DFT results

* V_O with 2 added H near the a-Al2O3/a-In3GaZn2O8 interface, in the amorphous In3GaZn2O8, 6.7 Å away from interface 2: HSE06 hybrid DFT (remark: one site in one model; one charge is only metastable; the glass itself may hold the carrier; the passivant doesn't stay bonded at the defect; the defect moves or rebonds away from this site; an unsure charge correction; this method missed its lab check) thermodynamic charge-state transition energy (+4/+2) measured from the valence band top of amorphous In3GaZn2O8 2.41 eV
* O-deficient site (V_O) with added N close to the a-HfO2/a-In3GaZn2O8 interface, in the amorphous HfO2, 0.1 Å away from interface 1: HISS (remark: one site in one model; includes a wider rearrangement of the stack; the same calculation in HSE06 missed its lab check) thermodynamic charge-state transition energy (+4/+1) measured from the valence band top of amorphous In3GaZn2O8 2.08 eV